DFT results

Compound; Case; Functional; Remark; Change in adsorption energy from the clean surface (positive if weaker) [eV]
N(ads) on Ir(111) carrying 1.9 preadsorbed hfac ligands per square nanometre; 1.61 nm² cell, hfac: hexafluoroacetylacetonate; optB88-vdW//rev-vdW-DF2; "the same calculation in rev-vdW-DF2 missed its lab check on clean surfaces; the clean surface's cell may differ in width"; 0.09
Ru(tmm)(CO)3 adsorbed on Ru(10-15) precovered with 8.9 CO per nm²; 1.69 nm² cell, tmm: trimethylenemethane; RPBE//rev-vdW-DF2; "the same calculation in rev-vdW-DF2 missed its lab check on clean surfaces; an adsorbed state may be short-lived; it may split as it lands"; 3.65
AlH(CH3)2 adsorbed on (111)-oriented, Al/Sc-terminated Al3Sc after prior adsorption of 4.3 N(CH3)2 per nm²; surface cell area 1.16 nm²; RPBE//rev-vdW-DF2; "the same calculation in rev-vdW-DF2 missed its lab check on clean surfaces; an adsorbed state may be short-lived; it binds differently on the clean surface"; 0.48
MoCl5 adsorbed on Si-terminated Mo3Si(110) precovered with 7.4 Cl per nm²; 1.35 nm² cell; RPBE//rev-vdW-DF2; "the same calculation in rev-vdW-DF2 missed its lab check on clean surfaces; the layer rearranges into a higher form than its reference, and a lower one may exist; it may split as it lands; it binds differently on the clean surface"; 2.63
SiH2I/NbSi2(10-12) (Si termination, N(CH3)2 precoverage 3.9 nm⁻²); surface cell area 1.53 nm²; rev-vdW-DF2; "this method missed its lab check on clean surfaces; the layer rearranges into a higher form than its reference, and a lower one may exist; a bond is so stretched that an adsorbate may be little more than its pieces"; 0.62
SiH3CH3 adsorbed on a Co/Si-terminated CoSi(100) slab already carrying 3.2 Me-amd per nm²; 1.56 nm² cell, Me-amd: N,N'-dimethylacetamidinate; RPBE//rev-vdW-DF2; "the same calculation in rev-vdW-DF2 missed its lab check on clean surfaces; it may split as it lands; the layer has a lower arrangement that the search missed; the clean surface's cell may differ in width"; 1.34
Mo((CH3)3CN)2(N(CH3)2)2 adsorbed on Mo(321) precovered with 16.2 B per nm²; surface cell area 1.67 nm²; r2SCAN+rVV10//rev-vdW-DF2; "the same calculation in rev-vdW-DF2 missed its lab check on clean surfaces; an adsorbed state may be short-lived; the clean surface was searched harder than the layer"; 0.93
Ni(tmeda)Cl2 adsorbed on Ni/Si-terminated NiSi(111) precovered with 5.2 CH3 per nm²; 1.54 nm² cell, tmeda: tetramethylethylenediamine; r2SCAN+rVV10//rev-vdW-DF2; "the same calculation in rev-vdW-DF2 missed its lab check on clean surfaces; it may split as it lands; may be bound too weakly, as this method favours another spin; it binds differently on the clean surface"; 2.09
Cu(P(CH3)3)(acac) adsorbed on Al-terminated θ-CuAl2(001) precovered with 8.2 O per nm²; 1.83 nm² cell, acac: acetylacetonate; rev-vdW-DF2; "this method missed its lab check on clean surfaces; the surface itself rearranges; the layer rearranges into a lower form than its reference; it may split as it lands; a bond is so stretched that an adsorbate may be little more than its pieces; the search may have missed a lower arrangement of the layer; it binds differently on the clean surface"; 0.10
AlI3 on NiAl(110) with mixed Al/Ni termination and a dmap precoverage of 2.4 per nm²; 1.64 nm² cell, dmap: 1-dimethylamino-2-propoxide; optB88-vdW//rev-vdW-DF2; "the same calculation in rev-vdW-DF2 missed its lab check on clean surfaces; it may split as it lands; the layer has a lower arrangement that the search missed; the clean surface's cell may differ in width"; 0.34
OH(ad) on a Rh(111) slab preloaded with 1.3 acac ligands per nm²; 1.57 nm² cell, acac: acetylacetonate; RPBE//rev-vdW-DF2; "the same calculation in rev-vdW-DF2 missed its lab check on clean surfaces; the clean surface's cell may differ in width"; -0.10
WBr5 adsorbed on the silicon-terminated (112) face of tetragonal WSi2 already covered with 6.4 chlorine atoms per square nanometer; surface cell area 1.24 nm²; optB88-vdW//rev-vdW-DF2; "the same calculation in rev-vdW-DF2 missed its lab check on clean surfaces; the surface itself rearranges; the layer rearranges into a higher form than its reference, and a lower one may exist; the layer has a lower arrangement that the search missed; may include a further rebuilding of the surface; it binds differently on the clean surface"; 2.53